DFT results

At the r2SCAN meta-GGA level, ZrFeIr4Zn2 (space group P4/mmm) shows a volume of 15 A^3/atom. At the r2SCAN+U level, CoAgF4 (space group Cmmm) shows a volume of 14 A^3/atom. At the r2SCAN meta-GGA level, Mg2ZnAl9 (space group P4/mmm) shows a volume of 17 A^3/atom. At the r2SCAN+U level, Mg2CrO5B (space group Pbam) shows a volume of 9 A^3/atom.